Calculated properties

At the rev-vdW-DF2//r2SCAN+rVV10 level, the reaction SiH(NMe2)3 → SiH(NMe2)2* + NMe2* (dissociative adsorption) on clean anatase TiO₂(101) (A_cell = 1.16 nm²) (remark: r2SCAN+rVV10 missed its lab check on barriers) shows an energy barrier relative to the adsorbed reactants of 0.74 eV, a ΔE‡ relative to separated reactants of -0.50 eV, an activation energy of the backward reaction of 0.74 eV and an overall activation energy (maximum energy increase from any state to any later state) of 0.74 eV.